Simulation summary

When Ca$_3$Pd$_7$P$_4$ (C2/m) is calculated with DFT-r2SCAN, the formation energy from the elements is -0.9 eV/atom. When SrZn$_{11}$Ga (C2/m) is calculated with DFT-r2SCAN, the formation energy from the elements is -0.1 eV/atom.